Calculated properties

ZnHgTe₂ (P3m1, trigonal) by DFT-PBEsol => bulk modulus 44 GPa
Rb₆BiAs (P4/mmm, tetragonal), under 1.5 GPa pressure by PET-OMat-S (machine-learned potential) => volume 39.2 Å³ per atom
Pb₃SiGe₄ (P3m1, trigonal), uniaxially strained by +1.5% along [11̄00] by DFT-PBEsol => mean transverse strain -0.386 %
PbLaTi2O6 (R32) by AM05 => density of states within about 0.2 eV of the Fermi level 0.290 states/eV per atom
Cu3Au-type MnZn₃, antiferromagnetic order between adjacent (111) planes by DFT-PBE => net magnetic moment 0.00 μB per atom
BAsO₄ (P3₁21, trigonal), at the lattice parameters of BPO₄ by DFT-r2SCAN => mean distance to the nearest neighbour 1.494 Å, mean distance from the As site to its 4 nearest neighbours 1.679 Å
BiTeCl, two-dimensional (2D) nanosheet, uniaxial ε = +0.8% along the shortest lattice translation by HSE06+D3(BJ) => calculated smallest direct gap 2.480 eV
hcp Li (P63/mmc), -1% uniaxial strain along [11-20] by optB88-vdW => density of states within about 0.2 eV of the Fermi level 0.486 states/eV per atom, mean Fermi velocity 7.666 10⁵ m/s, energy relative to the unstrained cell 0.003 meV/atom, uniaxial stress, positive in tension -0.124 GPa